Simulation summary

LDA predicts that PtF2 (P42/mnm) (remark: doubtful: a missing or small moment may come from starting with too little spin, or none) has a volume of 13 A^3/atom.

PET-OMat-S (machine-learned potential) gives Sc6CoNi (Pmmm, No. 47) a lowest zone-center optical phonon frequency (negative if imaginary) of 89.51 cm⁻¹.

mBJ gives tantalum diarsenide (C2/m, No. 12) (+0.75% [010]/[001] shear strain) a computed energy gap of 0.0 eV.

LDA predicts that cubic SrNbO3 (+0.8% isotropic strain within the (111) plane) has an electronic DOS in a window of about ±0.2 eV centered on the Fermi energy of 0.240 states/eV per atom.

SevenNet-l3i5 (machine-learned potential) predicts that Ca3HfTiO7 (I4mm, No. 107) (at p = 12 GPa) has a volume of 12 A^3/atom.

PBEsol predicts that Na2BePbP2 (P3m1, No. 156) (-1% isotropic strain within the (0001) plane) has a volume of 21 A^3/atom.

HSE06 gives BiNbO4 (Cmc21) (-1% uniaxial strain along [100]) a longest Bi–neighbour distance in the first coordination sphere of 2.781 Å and a mean ε_trans of 0.495 %.

PET-MAD-S 1.6 (machine-learned potential) gives Ag2SnBiTe4 (Cmmm) a configurational energy (P2/m ordering taken as zero) of 64.79 meV atom⁻¹.

rSCAN predicts that KVCl6 (F-43m, No. 216) (+2% uniaxial deformation along [111]) has a computed energy gap of 1.0 eV.

HISS gives Ag4SnSiS6 (Cm, No. 8) a computed lowest direct bandgap of 1.645 eV.

HSE06 gives Mn3Pd4 (C2/m, No. 12) (remark: not the ground state) an electronic DOS in a window of about ±0.2 eV centered on the Fermi energy of 0.276 states/eV per atom, a spin polarization near the Fermi level of -11.05 % and a largest local magnetic moment (spin contribution) of 4.412 Bohr magnetons.

r2SCAN+rVV10 gives CoTeCl (P21/m, No. 11) a compression modulus of 35 GPa.